Calculated properties

gas-phase dissociative ionization e⁻ + SiH3(NEt2) → SiH3 + NEt2⁺ (rearranged) + 2 e⁻ by ωB97M-V//ωB97X-D3(BJ) (remark: not checked against measurements) => 0 K thermochemical limit for the reaction 8.87 eV
amorphous InGaZnO4, O atom (neighbours Ga at 1.88 Å (which has 4 O), Ga at 2.01 Å (5 O), Zn at 2.08 Å (5 O), In at 2.19 Å (6 O)), defect-free, quenched sample 6, 1 eV broadening, energy scale calibrated to ZnO's measured peak by r2SCAN with a full core hole (remark: not checked against measurements; a learned potential made the glass) => O K-edge absorption cross section at the 1st of 2 peaks 1.12 Mb, σ_abs at O K-edge peak 2 of 2 0.71 Mb